DFT results

crystal & case & theory & remark & Ga 2p3/2 binding energy (referenced to the vacuum level of the adsorbate-free surface, calibrated to one measured line) [eV] \\
\hline
clean (010) surface of β-Ga2O3 & surface Ga atom (bonded to 3 O, and to Cl of the adsorbate; 0.2 Å below the adsorbate-free surface's top heavy atom) beside reacted HCl (split into Cl (on Ga) and H (on O)), coverage = 0.73/nm2 & PBEsol ΔSCF on r2SCAN+rVV10 geometries & its lab check passed, but had no case like this; the surface is metastable, as it has a lower form; its calibration, in a metal, may not carry over; other products may be lower & 1122.94 \\